Q: What does HSE give for Tl on Si's site in diamond cubic Si (Fd-3m) (charge 0, spin 1/2, about C3v symmetry, nucleus: Si with 4 Si at 2.35 to 2.36 Å, 6.14 Å from the atom with the most spin, mean of 3 alike) (remark: probably depends on the cell's size; the isotropic part lacks core polarization)?
A: The ²⁹Si A-tensor principal component of least magnitude is -0.09 MHz, the intermediate-magnitude principal value of the ²⁹Si hyperfine tensor is -0.36 MHz and the ²⁹Si principal hyperfine coupling constant of largest magnitude is -11.3 MHz.